## clean Cu(111) slab, 0.66 nm² supercell
rev-vdW-DF2//r²SCAN+rVV10 results
Φ: 5.06 eV

## an O vacancy in amorphous In-Ga-Zn oxide (In:Ga:Zn = 1:1:2), mean over 7 sites with 1 In + 1 Ga + 2 Zn around the O site
HSE06 results
remark: a learned potential made the glass; probably too shallow; leaves out levels buried in the valence band; some of its traps are shallow in r2SCAN, and may ionise in a larger cell
EKS − E_CBM for the filled defect level, q = 0: -1.37 eV

## Mo (space group Im-3m), interstitial O at the coherent twin boundary on (112)
r2SCAN results
remark: not checked against measurements; the reference site may not be converged; may not be converged with the cell's size
ΔE_seg, most favourable site in the fault, negative values favouring segregation: -1.497 eV

## the gas-phase dissociation AlMe2(SiMe3) → AlMe(SiMe3) + CH3
ωB97M-V//ωB97X-D3(BJ) results
remark: not checked against measurements
BDE at 0 K: 3.50 eV

## an isolated pair of neutral La and Ta atoms, lowest electronic state found, head-on collision, by centre-of-mass energy
scalar-relativistic r²SCAN results
remark: not checked against measurements; r2SCAN's free La atom has a configuration that isn't the lowest in CCSD(T); lacks spin-orbit coupling, which matters here
apsis of the collision at 1 eV: 1.903 Å
apsis of the collision at 3 eV: 1.835 Å
apsis of the collision at 10 eV: 1.693 Å
apsis of the collision at 30 eV: 1.504 Å
apsis of the collision at 100 eV: 1.246 Å
apsis of the collision at 300 eV: 1.001 Å

## amorphous InGaZnO4 of low density (4.75 g/cm³), Ga atom (bonded to 4 O; 3.97 Å from the defect) at an O vacancy (charge 0; the missing O was bonded to 2 Ga and 1 Zn; nearest metals Ga at 2.1 Å, Ga at 2.4 Å, Zn at 2.6 Å, In at 3.6 Å and In at 3.6 Å)
LAK on r²SCAN geometries results
remark: such values missed their lab check; a learned potential made the glass
⁷¹Ga quadrupolar coupling constant C_Q: 26.0 MHz

## Rh self-diffusion along the Σ5 (001) twist grain boundary in fcc Rh
PBEsol results
remark: the same calculation in r2SCAN missed its lab check; may depend on the cell's width
activation energy difference relative to bulk diffusion, along the easiest direction: -2.29 eV

## Si (space group Fd-3m), uniaxial strain εzz, z ⊥ (111), εxx = εyy = εxy = 0
r2SCAN results
minimum acoustic wave modulus ρv_min² (15% strain in tension): 37.4 GPa